Computed values

Q: What does r2SCAN+rVV10 give for a neutral Ta vacancy (VTa) in N<sub>3</sub>TaW<sub>2</sub> (space group No. 155) (24-atom host supercell)?
A: The density of states within about 0.4 eV of the Fermi level is 0.305 states/eV per atom.

Task: estimate the r2SCAN+SOC result for Ta substituting for Nb (next to 2 C and 4 N) in Ti3Nb2CN4 (space group Cm) (16.7% Ta).
Answer: density of states within about 0.4 eV of the Fermi level 0.387 states/eV per atom

Q: What does r2SCAN give for a neutral Nb vacancy (VNb) in CNNbTa (space group No. 160) (28-atom host supercell)?
A: The density of states within about 0.4 eV of the Fermi level is 0.281 states/eV per atom.

Task: estimate the PBE result for the (010) surface of orthorhombic NiGe (space group Pnma) (7.0 Å film).
Answer: density of states within about 0.4 eV of the Fermi level 0.555 states/eV per atom

Task: estimate the optB86b-vdW result for ordered Hf<sub>0.5</sub>Ti<sub>0.5</sub>B<sub>2</sub> (space group No. 191).
Answer: density of states within about 0.4 eV of the Fermi level 0.131 states/eV per atom

Q: What does PBEsol give for Al<sub>3</sub>InN<sub>3</sub>P (space group No. 8)?
A: The density of states within about 0.4 eV of the Fermi level is 0.092 states/eV per atom.

Q: What does PBE give for NbMoS2Se2 (space group P3m1) (under -0.8% of biaxial strain in the (0001) plane)?
A: The density of states within about 0.4 eV of the Fermi level is 0.389 states/eV per atom.

Task: estimate the r2SCAN+rVV10 result for a neutral native Mo interstitial (Mo<sub>i</sub>) in MoS<sub>2</sub>Se<sub>2</sub>Ti (space group No. 156) (24-atom host supercell).
Answer: density of states within about 0.4 eV of the Fermi level 0.368 states/eV per atom

Q: What does PBEsol give for Zr at the Ca position (ZrCa) in C15 Al<sub>2</sub>Ca (space group No. 227) (doped with 25% zirconium)?
A: The density of states within about 0.4 eV of the Fermi level is 0.466 states/eV per atom.

Q: What does r2SCAN+rVV10 give for a neutral C vacancy (VC) (next to 3 Nb and 3 Ta) in ordered Ta<sub>0.75</sub>Nb<sub>0.25</sub>C (space group No. 166) (32-atom host supercell)?
A: The density of states within about 0.4 eV of the Fermi level is 0.333 states/eV per atom.

Task: estimate the PBEsol result for Si at the Ge position (SiGe) (next to 3 Pd and 6 Ti) in GePdTi (space group No. 157) (sublattice concentration 1/9).
Answer: density of states within about 0.4 eV of the Fermi level 0.657 states/eV per atom

Task: estimate the AM05 result for K2Mg3Ga3 (space group R3m).
Answer: density of states within about 0.4 eV of the Fermi level 0.312 states/eV per atom

Task: estimate the PBEsol result for 3R-CaSi<sub>2</sub> (space group No. 166) (ε<sub>biaxial</sub> = -1.2%, strain plane (0001)).
Answer: density of states within about 0.4 eV of the Fermi level 0.226 states/eV per atom

Q: What does r2SCAN give for C<sub>2</sub>Hf<sub>3</sub>N<sub>2</sub>Zr<sub>3</sub> (space group No. 1)?
A: The density of states within about 0.4 eV of the Fermi level is 0.449 states/eV per atom.

Task: estimate the WC result for Mn at the Cu position (MnCu) (next to 2 Ag, 6 Cu and 4 Pt) in AgCu<sub>2</sub>Pt (space group No. 25) (doped with 6.25% manganese).
Answer: density of states within about 0.4 eV of the Fermi level 0.388 states/eV per atom, spin polarisation near the Fermi level 1.37 %, net spin moment of the cell 4.343 μB and largest spin moment on one atom 3.769 μB

Q: What does LDA give for Pb substituting for Ta in TaVC2 (space group R-3m) (1 in 7)?
A: The density of states within about 0.4 eV of the Fermi level is 0.409 states/eV per atom.

Q: What does GFN1-xTB (tight binding) give for C<sub>4</sub>Si<sub>3</sub>Ta (space group No. 156)?
A: The density of states within about 0.4 eV of the Fermi level is 0.316 states/eV per atom.

Q: What does PBEsol give for neutral O at an interstitial site (O<sub>i</sub>) in CInScTa (space group No. 187) (32-atom host supercell)?
A: The density of states within about 0.4 eV of the Fermi level is 0.331 states/eV per atom.

Task: estimate the r2SCAN+SOC result for a neutral Ta vacancy (VTa) (next to 4 Ge, 2 Si and 6 Ta) in ordered TaSi<sub>0.5</sub>Ge<sub>0.5</sub> (space group No. 25) (32-atom host supercell).
Answer: density of states within about 0.4 eV of the Fermi level 0.455 states/eV per atom

Task: estimate the PBE+D3(BJ) result for Cl at the S position (ClS) (site 2 of 3) in PtS<sub>3</sub>SeTa (space group No. 156) (sublattice concentration 1/12).
Answer: density of states within about 0.4 eV of the Fermi level 0.410 states/eV per atom

Task: estimate the optB88-vdW result for MoS<sub>2</sub>Se<sub>2</sub>Ta (space group No. 187).
Answer: density of states within about 0.4 eV of the Fermi level 0.477 states/eV per atom

Task: estimate the PBE result for Cu<sub>5</sub>La<sub>2</sub>Ni<sub>5</sub> (space group No. 38).
Answer: density of states within about 0.4 eV of the Fermi level 0.562 states/eV per atom

Q: What does PBE give for N substituting for C (next to 3 Si and 1 Ta) in TaWSi2C4 (space group P3m1) (1 in 16)?
A: The density of states within about 0.4 eV of the Fermi level is 0.381 states/eV per atom.

Task: estimate the PBE result for Ga at the Al position (Ga<sub>Al</sub>) in AlV<sub>3</sub> (space group No. 223) (doped with 25% gallium) (remark: doubtful).
Answer: density of states within about 0.4 eV of the Fermi level 1.462 states/eV per atom, spin polarisation near the Fermi level -3.78 % and net spin moment of the cell 2.304 μB